Simulation summary

- tetragonal Sr$_{5}$Au$_{2}$O$_{8}$ in I4/mmm: DFT (r2SCAN) (remark: the crystal is unstable) energy cost of O$_{2}$ loss 0.89 eV per molecule